Computed values

1. β-Ga2O3 [#12], cobalt-on-gallium substitution, charge +1, spin 1/2, on the Ga site with 6 O at a mean 2.00 Å, about Cs symmetry, nucleus: O with 1 Co at 1.87 Å and 2 Ga at 1.87 to 1.99 Å, 1.87 Å from the atom with the most spin, mean of 2 alike: r2SCAN on HSE06 geometries net spin on the atom (in its Voronoi cell) 0.022 electrons
2. beta-N4Si3 [#176], complex formed by a missing nitrogen atom and a hydrogen interstitial, charge -1, spin 1/2, on the N site with 3 Si at a mean 1.74 Å, about C1 symmetry, nucleus: Si with 3 N at 1.79 to 1.82 Å, 2.79 Å from the atom with the most spin: r2SCAN on HSE06 geometries (remark: this charge is never the stable one) net spin on the atom (in its Voronoi cell) 0.130 electrons
3. diamond cubic Si [Fd-3m], Sn on Si's site next to interstitial N, charge 0, spin 1/2, about Cs symmetry, nucleus: Si with 3 Si at 2.34 to 2.37 Å and 1 Sn at 2.64 Å, 5.77 Å from the atom with the most spin: PBEsol on HSE06 geometries (remark: sensitive to the k-mesh) net spin on the atom (in its Voronoi cell) 0.066 electrons
4. 4H-SiC [P63mc], vacancy of Si next to interstitial H, 4H polytype, charge -2, spin 1/2, on the quasi-cubic site of Si, about C1 symmetry, nucleus: Si with 4 C at 1.83 to 1.90 Å, 1.83 Å from the atom with the most spin, the higher in isotropic coupling's size of 2 such: HSE06 net spin on the atom (in its Voronoi cell) 0.004 electrons, net s spin on the atom (in its PAW sphere) -0.004 electrons, net p spin on the atom (in its PAW sphere) -0.009 electrons, net d spin on the atom (in its PAW sphere) 0.010 electrons
5. zinc blende InP [#216], missing indium atom, charge -1, spin 1, about C2v symmetry, nucleus: In with 4 P at 2.51 to 2.59 Å, 4.91 Å from the atom with the most spin, mean of 2 alike: r2SCAN on HSE06 geometries (remark: a lower, rearranged state exists; the ground state is unsure) net spin on the atom (in its Voronoi cell) -0.001 electrons
6. sinoite (N2OSi2), complex formed by a carbon-on-nitrogen substitution and a missing oxygen atom, charge 0, spin 1/2, about C1 symmetry, nucleus: Si with 1 O at 1.63 Å, 2 N at 1.72 to 1.73 Å and 1 C at 1.81 Å, 1.81 Å from the atom with the most spin: PBEsol on HSE06 geometries net spin on the atom (in its Voronoi cell) 0.019 electrons
7. C-type O3Y2, oxygen divacancy, charge -1, spin 1/2, about C2 symmetry, nucleus: Y with 5 O at 2.23 to 2.33 Å, 3.56 Å from the atom with the most spin, mean of 2 alike: HSE06 net spin on the atom (in its Voronoi cell) -0.005 electrons, net s spin on the atom (in its PAW sphere) -0.001 electrons, net p spin on the atom (in its PAW sphere) -0.002 electrons, net d spin on the atom (in its PAW sphere) -0.001 electrons
8. quartz (O2Si) [#154], complex formed by an arsenic-on-silicon substitution and a missing silicon atom, charge 0, spin 1/2, about C1 symmetry, nucleus: Si with 4 O at 1.60 to 1.69 Å, 2.44 Å from the atom with the most spin: PBEsol on HSE06 geometries net spin on the atom (in its Voronoi cell) 0.008 electrons
9. monoclinic HfO2 [P21/c], interstitial H next to interstitial H, charge +1, spin 1/2, about C1 symmetry, nucleus: Hf with 7 O at 2.05 to 2.24 Å, 3.33 Å from the atom with the most spin: r2SCAN on HSE06 geometries (remark: this charge is never the stable one) net spin on the atom (in its Voronoi cell) 0.035 electrons
10. zinc blende Si0.5Ge0.5 [#216], missing germanium atom, an ordered alloy, charge -1, spin 1/2, about Cs symmetry, nucleus: Ge with 4 Si at 2.40 to 2.47 Å, 5.62 Å from the atom with the most spin: HSE06 (remark: a lower, rearranged state exists; the state is in doubt; the ground state is unsure) net spin on the atom (in its Voronoi cell) 0.058 electrons, net s spin on the atom (in its PAW sphere) 0.007 electrons, net p spin on the atom (in its PAW sphere) 0.026 electrons, net d spin on the atom (in its PAW sphere) 0.002 electrons
11. monoclinic O2Zr, fluorine-on-oxygen substitution, charge 0, spin 1/2, on the O site with 3 Zr at a mean 2.09 Å, about C1 symmetry, nucleus: Zr with 7 O at 2.08 to 2.27 Å, 3.25 Å from the atom with the most spin: DD-PBE0 on HSE06 geometries net spin on the atom (in its Voronoi cell) 0.156 electrons
12. Ge-I, germanium self-interstitial, at the measured lattice, charge +1, spin 1/2, about Cs symmetry, nucleus: Ge with 4 Ge at 2.43 to 2.50 Å, 3.63 Å from the atom with the most spin: PBEsol on HSE06 geometries (remark: this charge is never the stable one) net spin on the atom (in its Voronoi cell) 0.056 electrons
13. GaInO4Zn [#10], complex formed by a hafnium-on-indium substitution and a missing indium atom, Ga and Zn ordered in rows, charge -1, spin 1/2, on the In site with 6 O at a mean 2.19 Å and the In site with 6 O at a mean 2.19 Å, about C1 symmetry, nucleus: In with 6 O at 2.14 to 2.22 Å, 5.07 Å from the atom with the most spin: r2SCAN on HSE06 geometries net spin on the atom (in its Voronoi cell) 0.000 electrons
14. corundum (Al2O3), carbon-on-aluminum substitution, charge +3, spin 1, about C1 symmetry, nucleus: O with 4 Al at 1.87 to 2.06 Å, 2.44 Å from the atom with the most spin: r2SCAN on HSE06 geometries net spin on the atom (in its Voronoi cell) 0.184 electrons